Computed values

Substitutional In on the Ga site (In<sub>Ga</sub>) in tetragonal Ga<sub>4</sub>La<sub>3</sub>Cl (space group I4/mcm, tetragonal) (1 in every 16 substituted) was studied in r²SCAN, where its electronic DOS in a window of about ±0.4 eV centered on the Fermi energy equals 0.351 states/eV per atom.

Zn substituting for Mg (site 1 of 2) in SrMg2Rh (space group R3m) (1 in 16) was studied in r²SCAN, where its electronic DOS in a window of about ±0.4 eV centered on the Fermi energy equals 0.467 states/eV per atom.

Within r²SCAN, a neutral Nb monovacancy (V<sub>Nb</sub>) (site 1 of 3) in monoclinic Mo<sub>5</sub>Nb<sub>3</sub>CN<sub>7</sub> (space group Pm, monoclinic) (32-site supercell) is found to have an electronic DOS in a window of about ±0.4 eV centered on the Fermi energy of 0.298 states/eV per atom.

Within r²SCAN+D3(BJ), MoWRe2S4Te4 (space group Cm) is found to have an electronic DOS in a window of about ±0.4 eV centered on the Fermi energy of 0.213 states/eV per atom and a mixing energy relative to MoReS<sub>2</sub>Te<sub>2</sub> and WReS<sub>2</sub>Te<sub>2</sub> in the Cm structure of 0.739 meV atom⁻¹.

Within r²SCAN, substitutional Sb on the Sn site (Sb<sub>Sn</sub>) in trigonal Sn<sub>2</sub>AgPd<sub>2</sub> (space group P-3m1, trigonal) (1 in every 12 substituted) is found to have an electronic DOS in a window of about ±0.4 eV centered on the Fermi energy of 0.284 states/eV per atom.

Within TM, orthorhombic Ir<sub>3</sub>RuSi<sub>2</sub> (space group Pmc2<sub>1</sub>, orthorhombic) is found to have an electronic DOS in a window of about ±0.4 eV centered on the Fermi energy of 0.518 states/eV per atom.

triclinic Ni<sub>2</sub>Rh<sub>3</sub>Ir<sub>2</sub> (space group P-1, triclinic) was studied in HSE06, where its electronic DOS in a window of about ±0.4 eV centered on the Fermi energy equals 0.934 states/eV per atom.

Within rMS-RPBEl, Pd3Pt2Ag3 (space group Amm2) is found to have an electronic DOS in a window of about ±0.4 eV centered on the Fermi energy of 0.816 states/eV per atom.

tetragonal Al<sub>11</sub>NbTi<sub>4</sub> (space group P4mm, tetragonal) was studied in vdW-DF, where its electronic DOS in a window of about ±0.4 eV centered on the Fermi energy equals 0.429 states/eV per atom.

Within HISS, trigonal Hf<sub>4</sub>Sb<sub>2</sub>AsP (space group P-3m1, trigonal) (remark: doubtful) is found to have an electronic DOS in a window of about ±0.4 eV centered on the Fermi energy of 0.189 states/eV per atom.

Within LDA, monoclinic GaAgV<sub>2</sub> (space group P2<sub>1</sub>/m, monoclinic) is found to have an electronic DOS in a window of about ±0.4 eV centered on the Fermi energy of 0.774 states/eV per atom.

Sc5TiAs6 (space group C2/m) was studied in PBEsol, where its electronic DOS in a window of about ±0.4 eV centered on the Fermi energy equals 0.302 states/eV per atom.